First-principles data

[CCSD(T)//ωB97X-D3(BJ)] gaseous C2H3Cl, name: chloroethylene: ionization energy without geometry relaxation = 10.22 eV, IE_ad = 9.95 eV
[r²SCAN ΔSCF on r²SCAN+rVV10 geometries] Si(100)-(2×1) with the dangling bond of every dimer atom saturated by one F, C atom (in C2H5; bonded to 3 H and C) of reacted GaEt3 (split into C4H10FGa (with F from the slab, with no bond to the surface) and C2H5 (on Si)), adsorption density 0.85 nm⁻² (remark: its lab check passed, but had no case like this; other products may be lower): C 1s XPS peak position on a binding-energy scale zeroed at the adsorbate-free surface's vacuum level and calibrated with one measured line = 290.52 eV
[r²SCAN+rVV10] clean Pt(111), reaction Ru(dmbd)(CO)3 → Ru(dmbd)(CO)2* + CO* (dissociative adsorption; dmbd = 2,3-dimethylbutadiene), 1.07 nm² surface cell (remark: its electronic state is in doubt): zero-point correction to Ea from the adsorbed state = -0.02 eV, zero-point vibrational contribution to the energy of the activated complex, relative to the separated reactants = -0.03 eV, zero-point energy correction to the adsorption energy before reaction = -0.02 eV, zero-point vibrational energy (ZPVE) correction to the reaction energy of the product relative to the separated reactants = -0.03 eV
[r²SCAN+rVV10] otherwise H-covered Ge(001)-2×1, with its top layer of Si, band of the Si-H stretch of SiH2 bonded to two Ge (the higher in wavenumber of 2 such; one mode per cell) at the reacting site before the step Cl* + H* → HCl(g) (with both atoms from the first of two neighbouring top atoms that aren't dimerised (SiH-Cl and SiH-H); each site atom also has an outer H), cell area 2.6 nm²: harmonic frequency = 2224 cm⁻¹, anharmonic vibrational frequency in the Morse approximation = 2148 cm⁻¹, harmonic wavenumber after deuteration (H → D) = 1602 cm⁻¹
[DD-RSH-CAM] zinc-blende InP (space group F-43m), interstitial Pd: nearest-neighbour Pd–P distance, charge state 0 = 2.47 Å
[r²SCAN-D4//ωB97X-D3(BJ)] gas-phase dissociative electron attachment e⁻ + SiCl(NHMe) → Si(NHMe) + Cl⁻ (remark: not checked against measurements): Eth (thermochemical, 0 K) = 0.90 eV
[r²SCAN] nitrogen incorporated in place of oxygen in an amorphous Ga-Zn-O network (Ga-to-Zn ratio of 1 to 5), parent site O, CN = 3: Ga 1.81 Å, Zn 1.86 Å, Zn 1.92 Å, Fermi level: CBM, references: ½N2, ½O2 (remark: a learned potential made the glass; not checked against measurements, and a related check on crystals missed; one site in one model; includes a lasting rearrangement of the glass): E^f (q = +1) = 4.66 eV
[PBE0-D3(BJ)] gas-phase reaction GaCp3 → GaCp2 + Cp (remark: not checked against measurements; a species has a lower, rearranged form): bond strength as the dissociation enthalpy at T = 298 K = 244.8 kJ/mol, ΔS(298 K, 1 bar) for the reaction = 217 J/(mol K)
[HSE06 ΔSCF on r²SCAN geometries] a-InGaZnO4 model prepared by cooling at 3 K/ps, Ga atom (neighbours O at 1.81, 1.83 and 1.89 Å; H at 1.65 Å; nearest metal Zn at 3.04 Å; 1.65 Å from the defect) at an O vacancy holding one H (charge +1; as H on metal; the missing O was bonded to 2 In and 1 Ga; nearest metals Ga at 1.9 Å, In at 2.0 Å, In at 2.4 Å, Ga at 3.3 Å and Zn at 3.4 Å) (remark: not checked against measurements; a learned potential made the glass; without the cell's charged background, about 0.2 eV higher per unit of positive charge): core-electron binding energy shift ΔCEBE of Ga 2p from the Ga mean in the defect-free film = 0.29 eV
[r²SCAN] amorphous In-Zn oxide (In:Zn = 1:1), O atom (bonded to 3 In and 1 Zn; 1.57 Å from the defect) at interstitial H (charge +1; as a hydroxyl; nearest metals Zn at 2.4 Å, Zn at 2.6 Å, In at 2.6 Å, In at 2.8 Å and In at 3.0 Å) (remark: such values missed their lab check; a learned potential made the glass): ¹⁷O quadrupolar coupling constant C_Q = 2.49 MHz, EFG asymmetry parameter η = 0.86
[HSE06 on r²SCAN geometries] non-crystalline In–Ga–Zn oxide with [In]:[Ga]:[Zn] = 1:1:4, O atom (bonded to 3 In; to 3 In and 1 Zn without the defect; 2.49 Å from the defect) at interstitial H (charge -1; as H on metal; nearest metals Zn at 1.6 Å, Zn at 1.8 Å, In at 2.9 Å, Zn at 3.0 Å and In at 3.3 Å) (remark: such values missed their lab check; a learned potential made the glass; usually not the lowest form at this charge): ¹⁷O quadrupolar coupling constant C_Q = 4.67 MHz
[r²SCAN+rVV10 with HSE06 band edges] alpha-germanium(II) telluride, germanium-site cobalt (Co_Ge), dopant-favourable growth limit, (Δμ_Co, Δμ_Ge) = (-0.57, -0.06) eV with respect to the elements (remark: not checked against measurements): formation energy at the VBM for charge state +1 = 1.91 eV, formation energy at the VBM for charge state 0 = 1.19 eV, formation energy at the VBM for charge state -1 = 1.25 eV, formation energy at the VBM for charge state -2 = 1.98 eV, formation energy at the VBM for charge state -3 = 2.46 eV, formation energy with the Fermi level at midgap = 0.89 eV